{"compound": "an isolated pair of neutral Na and Cs atoms", "system": "lowest electronic state found, relative to the separate atoms", "method": "scalar-relativistic PBE0", "remark": "not checked against measurements", "interaction energy ΔE_int at 2 Å [eV]": 4.305, "interaction energy ΔE_int at 2.2 Å [eV]": 2.349, "interaction energy ΔE_int at 2.4 Å [eV]": 1.260, "interaction energy ΔE_int at 2.6 Å [eV]": 0.599, "interaction energy ΔE_int at 2.8 Å [eV]": 0.163, "interaction energy ΔE_int at 3 Å [eV]": -0.137}
{"compound": "pair of neutral C and In atoms in vacuum", "system": "state: lowest found, energy reference: free atoms", "method": "scalar-relativistic PBE0", "remark": "not checked against measurements", "interaction energy ΔE_int at 1.6 Å [eV]": 1.233, "interaction energy ΔE_int at 1.8 Å [eV]": -1.637, "interaction energy ΔE_int at 2 Å [eV]": -2.730}
{"compound": "an isolated pair of neutral Mo and Xe atoms", "system": "lowest electronic state found, relative to the separate atoms", "method": "scalar-relativistic LDA", "remark": "not checked against measurements", "interaction energy ΔE_int at 2.4 Å [eV]": 1.037, "interaction energy ΔE_int at 2.6 Å [eV]": 0.329, "interaction energy ΔE_int at 2.8 Å [eV]": 0.024, "interaction energy ΔE_int at 3 Å [eV]": -0.098, "interaction energy ΔE_int at 3.25 Å [eV]": -0.140, "interaction energy ΔE_int at 3.5 Å [eV]": -0.135}
{"compound": "an isolated pair of neutral Mn and As atoms", "system": "lowest electronic state found, relative to the separate atoms", "method": "scalar-relativistic PBE0", "remark": "not checked against measurements", "interaction energy ΔE_int at 2 Å [eV]": -0.707, "interaction energy ΔE_int at 2.2 Å [eV]": -1.267}
{"compound": "pair of neutral Si and Cd atoms in vacuum", "system": "state: lowest found, energy reference: free atoms", "method": "scalar-relativistic Hartree-Fock", "remark": "not checked against measurements", "interaction energy ΔE_int at 1.8 Å [eV]": 4.771, "interaction energy ΔE_int at 2 Å [eV]": 1.971, "interaction energy ΔE_int at 2.2 Å [eV]": 0.584, "interaction energy ΔE_int at 2.4 Å [eV]": -0.033}
{"compound": "an isolated pair of neutral La and Bi atoms", "system": "lowest electronic state found, relative to the separate atoms", "method": "scalar-relativistic Hartree-Fock", "remark": "not checked against measurements; lacks spin-orbit coupling, which matters here", "interaction energy ΔE_int at 1.2 Å [eV]": 184.6, "interaction energy ΔE_int at 1.3 Å [eV]": 128.7, "interaction energy ΔE_int at 1.4 Å [eV]": 91.01, "interaction energy ΔE_int at 1.5 Å [eV]": 64.78, "interaction energy ΔE_int at 1.6 Å [eV]": 46.15, "interaction energy ΔE_int at 1.8 Å [eV]": 23.47}
{"compound": "pair of neutral Sb and Au atoms in vacuum", "system": "state: lowest found, energy reference: free atoms", "method": "scalar-relativistic r2SCAN", "remark": "not checked against measurements", "interaction energy ΔE_int at 0.9 Å [eV]": 520.8, "interaction energy ΔE_int at 1 Å [eV]": 330.9, "interaction energy ΔE_int at 1.1 Å [eV]": 213.8, "interaction energy ΔE_int at 1.2 Å [eV]": 138.7, "interaction energy ΔE_int at 1.3 Å [eV]": 88.99, "interaction energy ΔE_int at 1.4 Å [eV]": 56.34}
{"compound": "an isolated pair of neutral Cr and Ga atoms", "system": "lowest electronic state found, relative to the separate atoms", "method": "scalar-relativistic r2SCAN", "remark": "not checked against measurements", "interaction energy ΔE_int at 0.25 Å [eV]": 7993.4, "interaction energy ΔE_int at 0.3 Å [eV]": 5181.5, "interaction energy ΔE_int at 0.35 Å [eV]": 3552.4, "interaction energy ΔE_int at 0.4 Å [eV]": 2503.6, "interaction energy ΔE_int at 0.45 Å [eV]": 1728.3, "interaction energy ΔE_int at 0.5 Å [eV]": 1218.1}
{"compound": "an isolated pair of neutral N and Mn atoms", "system": "lowest electronic state found, relative to the separate atoms", "method": "scalar-relativistic r2SCAN", "remark": "not checked against measurements", "interaction energy ΔE_int at 0.125 Å [eV]": 8680.6, "interaction energy ΔE_int at 0.15 Å [eV]": 6326.9, "interaction energy ΔE_int at 0.2 Å [eV]": 3627.3, "interaction energy ΔE_int at 0.25 Å [eV]": 2238.3, "interaction energy ΔE_int at 0.3 Å [eV]": 1471.7, "interaction energy ΔE_int at 0.35 Å [eV]": 1020.5}
{"compound": "pair of neutral Ca and Y atoms in vacuum", "system": "state: lowest found, energy reference: free atoms", "method": "scalar-relativistic r2SCAN", "remark": "not checked against measurements", "interaction energy ΔE_int at 0.6 Å [eV]": 812.4, "interaction energy ΔE_int at 0.7 Å [eV]": 505.6, "interaction energy ΔE_int at 0.8 Å [eV]": 322.3, "interaction energy ΔE_int at 0.9 Å [eV]": 206.7, "interaction energy ΔE_int at 1 Å [eV]": 135.6, "interaction energy ΔE_int at 1.1 Å [eV]": 91.22}
{"compound": "an isolated pair of neutral La and Tl atoms", "system": "lowest electronic state found, relative to the separate atoms", "method": "scalar-relativistic ωB97M-V", "remark": "not checked against measurements; lacks spin-orbit coupling, which matters here", "interaction energy ΔE_int at 2 Å [eV]": 7.293, "interaction energy ΔE_int at 2.2 Å [eV]": 2.810, "interaction energy ΔE_int at 2.4 Å [eV]": 0.726, "interaction energy ΔE_int at 2.6 Å [eV]": -0.286, "interaction energy ΔE_int at 2.8 Å [eV]": -0.834}
{"compound": "pair of neutral B and Co atoms in vacuum", "system": "state: lowest found, energy reference: free atoms", "method": "scalar-relativistic LDA", "remark": "not checked against measurements", "interaction energy ΔE_int at 0.8 Å [eV]": 42.70, "interaction energy ΔE_int at 0.9 Å [eV]": 21.72, "interaction energy ΔE_int at 1 Å [eV]": 10.10, "interaction energy ΔE_int at 1.1 Å [eV]": 3.414, "interaction energy ΔE_int at 1.2 Å [eV]": -0.520, "interaction energy ΔE_int at 1.3 Å [eV]": -2.798}
{"compound": "pair of neutral Be and Cr atoms in vacuum", "system": "state: lowest found, energy reference: free atoms", "method": "scalar-relativistic MP2", "remark": "not checked against measurements", "interaction energy ΔE_int at 0.07 Å [eV]": 12036.0, "interaction energy ΔE_int at 0.1 Å [eV]": 7091.9, "interaction energy ΔE_int at 0.125 Å [eV]": 4985.5, "interaction energy ΔE_int at 0.15 Å [eV]": 3681.8, "interaction energy ΔE_int at 0.2 Å [eV]": 2177.7, "interaction energy ΔE_int at 0.25 Å [eV]": 1366.4}
{"compound": "pair of neutral B and Os atoms in vacuum", "system": "state: lowest found, energy reference: free atoms", "method": "scalar-relativistic ωB97M-V", "remark": "not checked against measurements", "interaction energy ΔE_int at 0.5 Å [eV]": 589.4, "interaction energy ΔE_int at 0.6 Å [eV]": 328.7}
{"compound": "an isolated pair of neutral Ba atoms", "system": "lowest electronic state found, relative to the separate atoms", "method": "scalar-relativistic r2SCAN", "remark": "not checked against measurements", "interaction energy ΔE_int at 2.4 Å [eV]": 2.700, "interaction energy ΔE_int at 2.6 Å [eV]": 1.020, "interaction energy ΔE_int at 2.8 Å [eV]": 0.208, "interaction energy ΔE_int at 3 Å [eV]": -0.205, "interaction energy ΔE_int at 3.25 Å [eV]": -0.458}
{"compound": "pair of neutral C and N atoms in vacuum", "system": "state: lowest found, energy reference: free atoms", "method": "scalar-relativistic MP2", "remark": "not checked against measurements", "interaction energy ΔE_int at 0.25 Å [eV]": 660.7, "interaction energy ΔE_int at 0.3 Å [eV]": 444.3, "interaction energy ΔE_int at 0.35 Å [eV]": 314.8, "interaction energy ΔE_int at 0.4 Å [eV]": 232.7, "interaction energy ΔE_int at 0.45 Å [eV]": 175.7, "interaction energy ΔE_int at 0.5 Å [eV]": 130.4}